Calculated properties

crystal	symmetry	case	functional	remark	result
adsorbed zinc cluster of 3 atoms on clean α-Al₂O₃(0001)	-	most stable three-dimensional or standing geometry	r²SCAN+rVV10	-	minimum intra-cluster Zn-Zn bond length 2.46 Å; d_min to surface O 2.08 Å; sum of the Bader charges of the cluster atoms 0.13 e; net spin magnetization of the cluster by Hirshfeld partitioning 0.0 Bohr magnetons; cluster–support adhesion energy, E_adh (gas-phase cluster fixed in the adsorbed geometry as reference, positive for binding) 2.00 eV
otherwise bare Si(001)-(2×1) with one C atom immediately beneath the site	-	reaction Cl* + H* → HCl(g) (recombinative desorption) at the two atoms of one dimer (Si-Cl and Si-H), A = 2.36 nm² per surface cell	rev-vdW-DF2//r²SCAN+rVV10	r2SCAN+rVV10 missed its lab check on barriers; no saddle was found	reaction barrier 2.86 eV
a-SiO₂ slab with 4.1 surface OH per nm²	-	reaction O-H* + MoO2Cl2 → O-MoO2Cl* + HCl at a full inhibitor layer of butyltrihydroxysilane (bound by Si(nBu)(OH)3 + H* → SiC4H11O2* + H2O; 2.8 per nm²), less one molecule per cell,, cell footprint 1.45 nm², gas pressure set to 10 Pa	transition-state theory on optB88-vdW//r²SCAN+rVV10	not checked against measurements; one patch of a glass that a learned potential made; the slab has a lower form; with estimated vibrations	kB T² d ln k/dT for the reaction from the adsorbed state at 400 °C 0.45 eV; log10 k_fwd (k_fwd in s⁻¹, adsorbed reactant) at 400 °C 9.9; log10 of the reverse rate constant in s⁻¹ at 400 °C 9.4; EA (Arrhenius) for volatile product desorption at 400 °C 0.48 eV; decadic logarithm of the rate constant for release of the gaseous product from the surface in s⁻¹ at 400 °C 12.7; log10 of the probability of reaction per gas-surface collision at 400 °C -0.8
scandium monosilicide	Cmcm	substitutional Cl (Cl_Si) in the off-centre configuration	LAK + defect scattering theory	not checked against measurements	orientationally averaged specific residual resistivity (dilute limit) 35.1 μΩ cm per at.%